| Formula | Symmetry | Theory | Result |
|---|---|---|---|
| MnIBr | P2_1/c | r2SCAN+U+rVV10 | density-of-states mass md* for holes 3.5 mₑ; effective valence band density of states (300 K) 1.6e+20 cm^-3; valence-band separation Ev1 − Ev2 within the VBM spin channel 0.00 eV |
| MgNiI4 | P2/m | r2SCAN+U+rVV10 | density-of-states mass md* for holes 1.4 mₑ; effective valence band density of states (300 K) 4.2e+19 cm^-3; valence-band separation Ev1 − Ev2 within the VBM spin channel 0.04 eV |
| Y(OH)2Br | P21/m | r2SCAN+rVV10 | density-of-states mass md* for holes 2.4 mₑ; effective valence band density of states (300 K) 9.5e+19 cm^-3; splitting of the top two valence bands 0.09 eV |
| GaAlS3 | C2/m | r2SCAN+rVV10 | density-of-states mass md* for holes 7.4 mₑ; effective valence band density of states (300 K) 5.1e+20 cm^-3; splitting of the top two valence bands 0.50 eV |
| BiGaTe | Cm | r2SCAN+rVV10 | density-of-states mass md* for holes 0.82 mₑ; effective valence band density of states (300 K) 1.9e+19 cm^-3; splitting of the top two valence bands 0.49 eV |
| BiSbF8 | P2_1/m | r2SCAN+rVV10 | density-of-states mass md* for holes 6.5 mₑ; effective valence band density of states (300 K) 4.1e+20 cm^-3; splitting of the top two valence bands 0.70 eV |
| HgRuCl6 | C2/m | r2SCAN+rVV10 | density-of-states mass md* for holes 6.6 mₑ; effective valence band density of states (300 K) 4.3e+20 cm^-3; valence-band separation Ev1 − Ev2 within the VBM spin channel 0.40 eV |
| TlCu(SeO4)(OH) | P2_1/m | r2SCAN meta-GGA | density-of-states mass md* for holes 13 mₑ; effective valence band density of states (300 K) 1.2e+21 cm^-3; valence-band separation Ev1 − Ev2 within the VBM spin channel 0.00 eV |
| aluminum chloride oxide | Pmmn | r2SCAN+rVV10 | density-of-states mass md* for holes 4.6 mₑ; effective valence band density of states (300 K) 2.5e+20 cm^-3; splitting of the top two valence bands 0.00 eV |
| C2H9BKN | P2_1/c | r2SCAN+rVV10 | density-of-states mass md* for holes 10 mₑ; effective valence band density of states (300 K) 8.2e+20 cm^-3; splitting of the top two valence bands 0.00 eV |
| Pu2BrCl8 | P-1 | r2SCAN+rVV10 | density-of-states mass md* for holes 9.2 mₑ; effective valence band density of states (300 K) 7e+20 cm^-3; valence-band separation Ev1 − Ev2 within the VBM spin channel 0.00 eV |
| ZrTeS4 | P2/m | r2SCAN+rVV10 | density-of-states mass md* for holes 0.46 mₑ; effective valence band density of states (300 K) 7.9e+18 cm^-3; splitting of the top two valence bands 0.65 eV |
| MnNp2Cl8 | C2/m | r2SCAN+U+rVV10 | density-of-states mass md* for holes 13 mₑ; effective valence band density of states (300 K) 1.1e+21 cm^-3; valence-band separation Ev1 − Ev2 within the VBM spin channel 0.00 eV |
| CaB5O8(OH)·H2O | P2_1/c | r2SCAN+rVV10 | density-of-states mass md* for holes 5.9 mₑ; effective valence band density of states (300 K) 3.6e+20 cm^-3; splitting of the top two valence bands 0.00 eV |
| GeSiS3 | P21/c | r2SCAN+rVV10 | density-of-states mass md* for holes 4.1 mₑ; effective valence band density of states (300 K) 2.1e+20 cm^-3; splitting of the top two valence bands 0.03 eV |
| HoB12H12 | C2/c | r2SCAN meta-GGA | density-of-states mass md* for holes 8.5 mₑ; effective valence band density of states (300 K) 6.2e+20 cm^-3 |
| Sb2AsS2 | C2/m | r2SCAN+rVV10 | density-of-states mass md* for holes 0.41 mₑ; effective valence band density of states (300 K) 6.5e+18 cm^-3; splitting of the top two valence bands 0.54 eV |
| copper(II) chloroaluminate | P2_1/c | r2SCAN+rVV10 | density-of-states mass md* for holes 8.8 mₑ; effective valence band density of states (300 K) 6.5e+20 cm^-3; valence-band separation Ev1 − Ev2 within the VBM spin channel 0.00 eV; energy offset to the valence-band maximum of the other spin channel 0.02 eV |
| NaGa(NH2)4 | P21/c | r2SCAN+rVV10 | density-of-states mass md* for holes 9.2 mₑ; effective valence band density of states (300 K) 7e+20 cm^-3; splitting of the top two valence bands 0.00 eV |
| MnGeS3 | P2_1/c | r2SCAN+rVV10 | density-of-states mass md* for holes 3.2 mₑ; effective valence band density of states (300 K) 1.4e+20 cm^-3; valence-band separation Ev1 − Ev2 within the VBM spin channel 0.00 eV |
| calcium borohydride diammoniate | Pbcn | r2SCAN+rVV10 | density-of-states mass md* for holes 3.1 mₑ; effective valence band density of states (300 K) 1.4e+20 cm^-3; splitting of the top two valence bands 0.05 eV |
| Lu(SH)S | Cmc2_1 | r2SCAN+rVV10 | density-of-states mass md* for holes 1.0 mₑ; effective valence band density of states (300 K) 2.5e+19 cm^-3; splitting of the top two valence bands 0.06 eV |
| C6H18I4N2Pb | P2_1/c | r2SCAN+rVV10 | density-of-states mass md* for holes 1.1 mₑ; effective valence band density of states (300 K) 2.9e+19 cm^-3; splitting of the top two valence bands 0.34 eV |
| CuP4Se4I | Cmce | r2SCAN+rVV10 | density-of-states mass md* for holes 1.5 mₑ; effective valence band density of states (300 K) 4.4e+19 cm^-3; splitting of the top two valence bands 0.09 eV |
| ordered Sn0.5Ge0.5Se | Pmc2_1 | r2SCAN+rVV10 | density-of-states mass md* for holes 1.3 mₑ; effective valence band density of states (300 K) 3.9e+19 cm^-3; splitting of the top two valence bands 0.09 eV |
| AlRhCl6 | C2 | r2SCAN+rVV10 | density-of-states mass md* for holes 4.3 mₑ; effective valence band density of states (300 K) 2.2e+20 cm^-3; splitting of the top two valence bands 0.13 eV |
| C14H10CdN12S2 | P2_1/c | r2SCAN+rVV10 | density-of-states mass md* for holes 7.6 mₑ; effective valence band density of states (300 K) 5.3e+20 cm^-3; splitting of the top two valence bands 0.00 eV |
| GePTe | Pnna | r2SCAN+rVV10 | density-of-states mass md* for holes 2.2 mₑ; effective valence band density of states (300 K) 8.4e+19 cm^-3; splitting of the top two valence bands 0.00 eV |
| NiSeO2 | C2 | r2SCAN+U+rVV10 | density-of-states mass md* for holes 4.3 mₑ; effective valence band density of states (300 K) 2.2e+20 cm^-3; valence-band separation Ev1 − Ev2 within the VBM spin channel 0.18 eV |
| talc (Mg3Si4O10(OH)2) | P-1 | r2SCAN+rVV10 | density-of-states mass md* for holes 10 mₑ; effective valence band density of states (300 K) 8e+20 cm^-3; splitting of the top two valence bands 0.00 eV |
| SrSnI4 | C2/m | r2SCAN+rVV10 | density-of-states mass md* for holes 2.4 mₑ; effective valence band density of states (300 K) 9.2e+19 cm^-3; splitting of the top two valence bands 0.85 eV |
| Bi2MgF12 | P-1 | r2SCAN+rVV10 | density-of-states mass md* for holes 13 mₑ; effective valence band density of states (300 K) 1.1e+21 cm^-3; splitting of the top two valence bands 0.00 eV |